Calculated properties

We ran GGA-PBEsol on the cadmium rhodium germanide CdRhGe3 (space group No. 107) and found that its density ρ is 7.908 g/cm³, its mean nearest-neighbour (NN) spacing is 2.577 angstrom, its unit-cell edge length a is 3.985 angstrom, its cell parameter along the c axis is 11.46 angstrom and its mean Cd-site bond distance (CN = 17) is 3.336 angstrom.